First-principles data

DFT (LDA) predicts that perovskite GdScO3 ((110) film at +2% biaxial strain, space group Pnma, pseudocubic axes a ≤ b, single domain at 0 K and fixed strain) (remark: not checked against measurements) has a lowest eigenvalue of ε(0) of 20.6, an intermediate principal value of the static permittivity tensor of 23.4 and a static relative permittivity εr (maximum principal value) of 27.4.
r²SCAN+rVV10 with PBEsol's Born charges and ε∞ predicts that Ruddlesden-Popper-type Sr5Ti4O13 in which Sr is partly replaced by La and Na (1 and 1, respectively, per 2 formula units) (lowest-energy arrangement found, stress-free relaxation, SG P1, a ≤ b per the ideal Ruddlesden-Popper cell, single domain at 0 K with strain fixed) (remark: this method missed its lab check; a very soft mode makes the permittivity uncertain along one axis; functionals disagree on whether it's polar; the cell is polar, so this may be a frozen ferroelectric's response) has a lowest eigenvalue of ε(0) of 28.2, an intermediate principal value of the static permittivity tensor of 183 and a static relative permittivity εr (maximum principal value) of 221.
DFT-PBEsol predicts that perovskite SrZrO3 with 1 substitutional In_Zr and 1 interstitial H in 8 formula units (most stable configuration found, fully relaxed, P1 symmetry, pseudocubic a ≤ b ≤ c, clamped single-domain values at 0 K) (remark: the same calculation in r2SCAN+rVV10 missed its lab check; the cell is polar, so this may be a frozen ferroelectric's response) has a lowest eigenvalue of ε(0) of 28.1, an intermediate principal value of the static permittivity tensor of 31.3 and a static relative permittivity εr (maximum principal value) of 40.1.
r²SCAN+rVV10 with PBEsol's Born charges and ε∞ predicts that rutile TiO2 with 2 Al for Ti and 1 Mo for Ti in 8 formula units (lowest arrangement found, stress-free, space group Imm2, the ideal rutile cell's axes a ≤ b, single domain at 0 K and fixed strain) (remark: this method missed its lab check; another form of the cell is lower in this method; functionals give different space groups; the cell is polar, so this may be a frozen ferroelectric's response; undoped rutile TiO2 comes out much too soft) has a lowest eigenvalue of ε(0) of 29.3, an intermediate principal value of the static permittivity tensor of 58.9 and a static relative permittivity εr (maximum principal value) of 167.
r²SCAN+rVV10 with PBEsol's Born charges and ε∞ gives perovskite BaZrO3 with 1 La for Ba and 1 Li for Ba in 8 formula units (lowest arrangement found, stress-free, space group Pm, pseudocubic axes a ≤ b ≤ c, single domain at 0 K and fixed strain) (remark: this method missed its lab check; a very soft mode makes the permittivity uncertain along one axis; the cell is polar, so this may be a frozen ferroelectric's response) a lowest eigenvalue of ε(0) of 41.4, an intermediate principal value of the static permittivity tensor of 62.5 and a static relative permittivity εr (maximum principal value) of 78.3.
DFT (LDA) predicts that a perovskite cell of 8 CaTiO3 units with co-substitution of 1 Ca by La and 1 Ti by Sc (one special quasirandom structure, stress-free geometry, space group P1, pseudocubic a ≤ b ≤ c, mechanically clamped single domain at 0 K) (remark: the same calculation in r2SCAN+rVV10 missed its lab check; the perovskite cell's tilts and polarity may come from its cation order; functionals disagree on how polar it is; the cell is polar, so this may be a frozen ferroelectric's response; r2SCAN+rVV10 overestimates undoped CaTiO3's permittivity) has a lowest eigenvalue of ε(0) of 156, an intermediate principal value of the static permittivity tensor of 203 and a static relative permittivity εr (maximum principal value) of 362.
DFT-PBEsol gives Sn-substituted perovskite BaZrO3 (2 Sn on Zr sites per 8 formula units) (one quasi-random cell, stress-free, space group Cmcm, pseudocubic axes a ≤ b ≤ c, single domain at 0 K and fixed strain) (remark: the same calculation in r2SCAN+rVV10 missed its lab check; its symmetry isn't settled) a lowest eigenvalue of ε(0) of 37.1, an intermediate principal value of the static permittivity tensor of 41.5 and a static relative permittivity εr (maximum principal value) of 44.5.
r²SCAN+rVV10 with PBEsol's Born charges and ε∞ gives perovskite CaTiO3 with 1 substitutional In_Ti and 1 interstitial H in 8 formula units (most stable configuration found, fully relaxed, P1 symmetry, pseudocubic a ≤ b ≤ c, clamped single-domain values at 0 K) (remark: this method missed its lab check; the cell is polar, so this may be a frozen ferroelectric's response; r2SCAN+rVV10 overestimates undoped CaTiO3's permittivity) a lowest eigenvalue of ε(0) of 49.4, an intermediate principal value of the static permittivity tensor of 70.4 and a static relative permittivity εr (maximum principal value) of 215.
r²SCAN+rVV10 with PBEsol's Born charges and ε∞ gives rock-salt ZnO with 1 Be for Zn in 16 formula units (stress-free, space group R3m, pseudocubic axes a ≤ b ≤ c, single domain at 0 K and fixed strain) (remark: this method missed its lab check) a lowest eigenvalue of ε(0) of 21.4, an intermediate principal value of the static permittivity tensor of 22.1 and a static relative permittivity εr (maximum principal value) of 22.1.
DFT (LDA) gives a (111) superlattice of perovskite BaTiO3 and CaTiO3 (3 and 1 cation planes in turn, stress-free, space group P1, pseudocubic axes a ≤ b ≤ c, single domain at 0 K and fixed strain) (remark: the same calculation in r2SCAN+rVV10 missed its lab check; the cell is polar, so this may be a frozen ferroelectric's response) a lowest eigenvalue of ε(0) of 31.8, an intermediate principal value of the static permittivity tensor of 159 and a static relative permittivity εr (maximum principal value) of 232.